## zinc tungsten oxide (P2/c, monoclinic), species: H2
r2SCAN results
energy released on H2 uptake: 0.00 eV per molecule
relative mass taken up as H2 in the first step: 0.00 %